Crystal	Space group	Case	Theory	Remark	Result
Ga2Al3BN6	R3	Hg substituting for Ga (site 2 of 2), 1 in 8	HSE06	-	theoretical widest DOS gap near the Fermi level E_F 3.379 eV; theoretical HOMO-LUMO energy gap ΔE_HL 0.250 eV; M_tot per cell 1 μ_B; largest on-site spin moment 0.168 μ_B
MgZnSn3O8	Cm, No. 8	neutral missing tin atom (v_Sn) (site 1 of 2), 26-atom simulation cell, with respect to the elemental phases	WC	doubtful: it includes the strain energy of another functional's geometry	E_form 10.25 eV